With r2SCAN, we obtain for Zr$_5$Si$_3$N (space group P6$_3$/mcm, No. 193) a mass density of 6.04 g/cm^3, a formation energy with respect to competing phases of 0 meV/atom, a cohesive energy of the solid of 6.41 eV/atom and a density of states at the Fermi energy of 0.36 per eV per atom.
With Boltzmann equation in r2SCAN, with Si's mass set to 92.9, we obtain for Nb$_3$SiN (space group Cmcm, No. 63) (temperature: 300, grain: 20, mass of: Si, mass: 92.9) (remark: without scattering by electrons; metallic, and in good metals electrons carry most of the heat; the lattice part leaves out scattering by electrons, so may be too high) a κ$_l$,b (300 K, BTE, r2SCAN, mass substitution on one element) of 10.36 W/mK, a phonon thermal conductivity in the c direction at 300 K from the BTE with r2SCAN force constants and one element assigned a different mass of 19.22 W/mK and an average lattice thermal conductivity at 300 K for a grain size of 20 nm (BTE, r2SCAN, atomic mass of one element modified) of 5.83 W/mK.
With vdW-DF-cx, we obtain for Ta$_5$Se$_2$ (space group I4/mmm, No. 139) a V/N of 18.4 Å³/atom.
Calculations on Li$_3$DyP$_2$ (space group P$\bar{3}$m1, No. 164) with r2SCAN yield a formation energy of -1.16 eV/atom.
With TASK, we obtain for YAlSe$_3$ (space group Cmcm, No. 63) a calculated min. direct gap minus E$_g$ (TASK mGGA) of 0.14 eV.
With r2SCAN, we obtain for the (111) surface of LaAg10Al2 (space group Fmmm) an E$_{surf}$ of 0.99 J/m^2.
With r2SCAN+U, we obtain for CsNiCrF$_6$ (space group Imma, No. 74) a G of 35 GPa and a tensile modulus of 89 GPa.
When Pd2Si (P-62m) is measured, the resistivity is 30 μΩ cm. With phonons alone in r2SCAN, at 300 K, we obtain for Pd2Si (space group P-62m) an electron λ$_{mfp}$ (300 K, r2SCAN, any SOC correction applied) of 9.1 nm and a ρ$_{ph}$(300 K) of 21.90 uOhm cm.